Cs5CuO2Te [#123] was studied in MACE-MPA-0 (machine-learned potential) (remark: without LO-TO splitting), where its highest Γ-point phonon frequency equals 601 cm^-1.
Within MACE-MPA-0+D3(BJ) (machine-learned potential), YGaAl2N4 [Pmm2] (+1.2% uniaxial strain along [010]) (remark: without LO-TO splitting) is found to have a highest Γ-point phonon frequency of 687 cm^-1.